Compound & System & Functional & Remark & Arrhenius parameter E$_a$ for the rate constant from the adsorbed state at 250 °C [eV] & log10 of the attempt frequency for reaction from the adsorbed state in s⁻¹ at 250 °C & log10[k(250 °C)/s⁻¹] for the adsorbed precursor state reacting & log10(k$_{rev}$/s⁻¹) at 250 °C & Arrhenius activation energy for desorption of the gaseous product at 250 °C [eV] & log10 A (s⁻¹) for desorption of the gaseous product at 250 °C \\
\hline
bare Co(0001) & reaction C6H17N2Si* + H2O → SiMe2(NMe2)2 + OH* at a full inhibitor layer of bis(dimethylamino)dimethylsilane (bound by SiMe2(NMe2)2 → SiC6H17N2* + ½ H2; 0.7 per nm²), 1.47 nm² cell, gas at 10 Pa & transition-state theory on r2SCAN+rVV10 & this method missed its lab check on layers' densities and losses & 0.89 & 11.4 & 2.8 & -2.2 & 1.37 & 20.4 \\